Simulation summary

Within DFT (PBE), Heusler Ni2FeSi (space group Fm-3m) is found to have a V/N of 11.3 Å³/atom.